r2SCAN+U run on CrGeMoO6 [No. 113] finished: bulk modulus B = 235 GPa
r²SCAN run on tantalum monocarbide (TaC) [No. 194], spin-unpolarized finished: bulk modulus B = 333 GPa; vs experiment: TaC (Fm-3m): bulk modulus = 330 GPa
r²SCAN run on Ga4Ir3Fe6Mn3 [No. 8] finished: bulk modulus B = 159 GPa
r²SCAN run on Ir2GaFe3O9 [No. 193] finished: bulk modulus B = 209 GPa
r²SCAN run on Cd5Pb2CaO8 [No. 139] finished: bulk modulus B = 127 GPa
r2SCAN+U run on Fe4Ra3O9 [No. 204] finished: bulk modulus B = 92 GPa
r²SCAN run on Rh5CoZr2 [No. 123] finished: bulk modulus B = 212 GPa
r2SCAN+U run on copper cobaltite (CuCo2O4) [No. 2] finished: bulk modulus B = 169 GPa